α-cristobalite SiO2(101) with 4.9 single silanols per nm², band of the antisymmetric deformation of CH3 bonded to Si (6 modes per cell) at the reacting site before the step O-SiMe3* + SiH2Cl2 → O-SiH2Cl* + SiMe3Cl (earlier: SiMe3(NMe2) binds at O-H and loses NMe2 as HNMe2), 1.6 nm² cell
functional: rev-vdW-DF2
remark: not checked against measurements
infrared intensity (per cell, field normal to the surface): 8.1 km/mol

clean Au(111) surface after uptake of 10.3 O atoms/nm², 0.87 nm² cell
functional: RPBE//r2SCAN+rVV10
remark: a rebuilt layer, which a real surface needn't reach; r2SCAN+rVV10 missed its lab check on level shifts
work function: 5.56 eV
change in work function from the unmodified surface: 0.57 eV

otherwise hydrogen-terminated Si(110) surface, band of the bend of SiH bonded to Ge and two Si (2 modes per cell) at the reacting site before the step Br* + H* → HBr(g) (at two bonded surface atoms (Ge-Br and Ge-H)), 1.3 nm² cell
functional: DFT (PBEsol)
remark: not checked against measurements
infrared intensity (per cell, field normal to the surface): 1.2 km/mol

ZB indium(III) phosphide, complex formed by a Sn-on-In substitution and an O-on-P substitution, charge 0, C3v symmetry, local vibrational mode: the highest of 2, 2-fold degenerate
functional: HSE06 at r2SCAN's lattice
harmonic wavenumber (64-site cell, one k-point): 420 cm-1

amorphous InGaZnO_x (In/Ga/Zn molar ratio 2/1/3), Ga atom (bonded to 4 O; 3.11 Å from the defect) at an O vacancy holding one H (charge -1; as H on metal; the missing O was bonded to 3 In; nearest metals In at 2.1 Å, In at 2.6 Å, In at 2.6 Å, Ga at 2.6 Å and Ga at 3.1 Å)
functional: LAK on r2SCAN geometries
remark: such values missed their lab check; a learned potential made the glass; the structure isn't a minimum in HSE06; it may ionize in a larger cell; metals trap two of the electrons, and in HSE06 such forms are almost never as stable as charge +1; the sign means little, as η is near 1
quadrupole coupling C_Q of ⁷¹Ga: 20.1 MHz

Si–Ge bond cleavage in Si(GeH$_{3}$)$_{2}$(OH)-GeH$_{3}$ (a cluster model of SiGe) by HF together with H$_{3}$O⁺ in aqueous solution, 3 further explicit waters, etchant at 1 mol/L, its parts already together, associative path
functional: ωB97M-V/SMD//B3LYP-D4
remark: this method missed its lab check
electronic energy of the product complex relative to the separated reactants: -138.2 kJ/mol

hexagonal gallium(III) nitride (P6$_{3}$mc, #186), Cr on Ga's site at the threading edge (a-type) dislocation, Burgers vector 1/3⟨11-20⟩, line along [0001], glide plane (1-100), core structure: 8 ring, one defect per 10.4 Å of line
functional: r2SCAN meta-GGA
remark: this method missed its lab check in Si; the clean core has a lower form, which was corrected for
binding energy to the dislocation (positive if they attract, Fermi level at mid-gap, charge 0 at the core and +1 in the bulk): 0.81 eV
binding energy to the dislocation (positive if they attract, charge +1): 0.87 eV
binding energy to the dislocation (positive if they attract, charge 0): 1.44 eV

amorphous InGaZnO_x (In/Ga/Zn molar ratio 1/4/1), O atom (bonded to 3 Ga and 1 Zn; 2.95 Å from the defect) at an O vacancy (charge 0; the missing O was bonded to 2 Ga; nearest metals Ga at 1.7 Å, Ga at 1.7 Å, Zn at 2.7 Å, Ga at 2.9 Å and Zn at 3.1 Å)
functional: LAK on r2SCAN geometries
remark: such values missed their lab check; a learned potential made the glass; the sign means little, as η is near 1
quadrupole coupling C_Q of ¹⁷O: 1.61 MHz

pristine silver (111) substrate, Cl atom (in Cl4Mo; bonded to Mo, and to 2 Ag of the surface) of the adsorbed product of the step MoCl5 → MoCl4* + Cl*, coverage 0.87 per nm²
functional: PBEsol ΔSCF on r2SCAN+rVV10 geometries
remark: not checked against measurements; may be in another magnetic state; the product may have lower forms
core-level Cl 2p3/2 binding-energy shift (relative to Cl bonded to H in gaseous HCl, after adding the adsorbate-free surface's work function): -5.47 eV

4H-SiC (P63mc), Ir on Si's site, 4H polytype, charge -1, spin 1, on the hexagonal site of Si, about Cs symmetry, nucleus: Ir with 4 C at 2.01 to 2.08 Å, part of the defect and with the most spin
functional: DD-PBE0 on HSE06 geometries
remark: transition-metal guests' couplings missed their lab check; the ground state is unsure; much of the isotropic part may be the PAW potential's error; the PAW potential made test molecules' isotropic parts too large; the orbital term is left out, and may be large; the isotropic part lacks core polarization
isotropic ¹⁹³Ir hyperfine coupling a: -26.3 MHz

rhombohedral LaAlO3 (R-3c), Sb on Al's site, in its lowest form at each charge
functional: HSE06 hybrid DFT
remark: rough, as the host's stress is far from linear; not checked against measurements
change in formation energy at a hydrostatic volume change of -1.5% (charge 0): 445 meV
change in formation energy at a hydrostatic volume change of +1.5% (charge 0): -434 meV
change in formation energy at +2% biaxial strain in the (001) plane (charge 0): -1250 meV

orthorhombic titanium monosilicide (Pnma, #62), interstitial Br (Br$_\text{i}$) diffusion, at rest Br takes a site of Si and pushes that atom out, at the highest saddle for diffusion in three dimensions, Br next to 6 Ti and 4 Si, host Si displaced off the lattice sites
functional: r2SCAN meta-GGA
vibrational energy ħω of Br in the fixed host (lowest of three modes): 21 meV
vibrational energy ħω of Br in the fixed host (middle of three modes): 23 meV
vibrational energy ħω of Br in the fixed host (highest of three modes): 26 meV